1. freestanding (-111)-oriented monoclinic Hf$_{0.5}$Zr$_{0.5}$O$_2$ (P21/c) thin film with a thickness of 6 cation layers, Hf and Zr in alternate planes, bare, doped with 1 Ce for Hf per 44 Å² cell, dopants in the middle layers: PBEsol on r2SCAN+rVV10 geometries (remark: not checked against measurements) solution energy per Ce, taking up fluorite CeO$_2$ and giving off monoclinic HfO$_2$ 0.833 eV per Ce, doping-induced change in vacuum-level offset (absolute value) 0.08 eV